Computed values

Task: estimate the r2SCAN+U and HSE06 result for magnesium nickel oxide (Mg2NiO3) (No. 164).
Answer: highest LO frequency of the IR-active modes 701 cm^-1

Task: estimate the DFT (r2SCAN) result for ordered inverse spinel Zn2TiO4 (absolute temperature 300 K).
Answer: lattice thermal conductivity (κl) along [100] 5.3 W/(m·K), κ_lat (b axis) 5.3 W/(m·K) and κL,c 5.2 W/(m·K)